Calculations on Al2BeC2 in I-42d (carriers: electrons) with PBEsol, with HSE06's band energies yield a relative contribution of acoustic phonons to the resistivity for conduction electrons, to the nearest 5 per cent of 25 % and an n-type density-of-states effective mass from HSE06 bands of 0.29 m_e. Calculations on ordered Ga0.5Al0.5Sb in P-4m2 with PBEsol, with HSE06's band energies yield a relative contribution of acoustic phonons to the resistivity for conduction electrons, to the nearest 5 per cent of 20 %, an electron momentum relaxation time of 320 fs, a mobility of electrons along the most favourable axis, calculated with full matrix elements of 4100 cm²/(V s), a magnitude of the thermoelectric power α for electron doping of 10¹⁸ cm⁻³ within that model of 270 μV K⁻¹, an n-type density-of-states effective mass from HSE06 bands of 0.25 m_e and a μe ⊥ c (tetragonal, trigonal or hexagonal) of 3600 cm²/(V s). Calculations on VZn2N3 in Cmc21 with PBEsol, with HSE06's band energies yield a relative contribution of acoustic phonons to the resistivity for conduction electrons, to the nearest 5 per cent of 5 %, an electron momentum relaxation time of 57 fs, a mobility of electrons along the most favourable axis, calculated with full matrix elements of 150 cm²/(V s), a magnitude of the thermoelectric power α for electron doping of 10¹⁸ cm⁻³ within that model of 420 μV K⁻¹, an n-type density-of-states effective mass from HSE06 bands of 0.81 m_e and a weighted electron mobility μ(m*_DOS/me)^(3/2) of 89 cm²/(V s). Calculations on 1T-PtS2 in P-3m1 (carriers: electrons) with PBEsol, with HSE06's band energies yield a relative contribution of acoustic phonons to the resistivity for conduction electrons, to the nearest 5 per cent of 45 % and an n-type density-of-states effective mass from HSE06 bands of 1.53 m_e.